Simulation summary

| Compound | Case | Functional | Remark | D_0 [eV] |
|---|---|---|---|---|
| Ni(CO)(N2) → Ni(N2) + CO (gas phase) | - | CCSD(T)//ωB97X-D3(BJ) | not checked against measurements; some of this molecule's thresholds have a large triples correction | 2.24 |
| gas-phase dissociation IrCp(CO)(N2) → Ir(CO)(N2) + Cp | - | r2SCAN-D4//ωB97X-D3(BJ) | not checked against measurements | 3.44 |
| reaction MoOI2(g) → MoOI(g) + I(g) | - | CCSD(T)//ωB97X-D3(BJ) | not checked against measurements; some of this molecule's thresholds have a large triples correction | 3.09 |
| gas-phase dissociation 1,4-C6H4(NH2)2 → C6H7N2 (SMILES [NH]c1ccc(N)cc1) + H | parent molecule: 1,4-diaminobenzene | r2SCAN-D4//ωB97X-D3(BJ) | not checked against measurements | 3.44 |
| reaction Mo(O2CH)(g) → Mo(g) + O2CH(g) | - | B2GP-PLYP-D3(BJ)//ωB97X-D3(BJ) | not checked against measurements | 3.93 |
| gas-phase dissociation Ir(acac)(cod) → Ir(cod) + acac | acac: acetylacetonato, cod: 1,5-cyclooctadiene | PBE0-D3(BJ)//ωB97X-D3(BJ) | not checked against measurements | 5.05 |
| gas-phase dissociation AuMe(NH3) → Au(NH3) + CH3 | - | ωB97M-V//ωB97X-D3(BJ) | not checked against measurements | 3.32 |
| gas-phase dissociation tmeda → (CH3)2NCHCH2N(CH3)2 + H | parent molecule: tetramethylethylenediamine | ωB97M-V//ωB97X-D3(BJ) | not checked against measurements | 3.76 |
| gas-phase dissociation ZnH(NEt2) → ZnH + NEt2 | - | B2GP-PLYP-D3(BJ)//ωB97X-D3(BJ) | not checked against measurements | 3.11 |
| reaction Al(O2CH)(g) → Al(g) + O2CH(g) | - | PBE0-D3(BJ)//ωB97X-D3(BJ) | not checked against measurements | 5.15 |
| gas-phase dissociation Ti(CH2SiMe3)Cl3 → TiCl3 + CH2SiMe3 | - | ωB97M-V//ωB97X-D3(BJ) | not checked against measurements | 2.27 |
| gas-phase dissociation ZnEt(NCO) → ZnEt + NCO | - | PBE0-D3(BJ)//ωB97X-D3(BJ) | not checked against measurements | 4.47 |
| reaction WFCl(g) → WF(g) + Cl(g) | - | CCSD(T)//ωB97X-D3(BJ) | not checked against measurements; includes a large, rough spin-orbit shift; a ground state's spin is unsure | 4.82 |
| the gas-phase dissociation Pd(allyl)2 → Pd(allyl) + allyl | - | B2GP-PLYP-D3(BJ)//ωB97X-D3(BJ) | not checked against measurements | 3.19 |
| gas-phase dissociation SeMeBr → SeMe + Br | - | B2GP-PLYP-D3(BJ)//ωB97X-D3(BJ) | not checked against measurements | 2.13 |
| Pd(CO)4 → Pd(CO)3 + CO (gas phase) | - | B2GP-PLYP-D3(BJ)//ωB97X-D3(BJ) | not checked against measurements | 0.55 |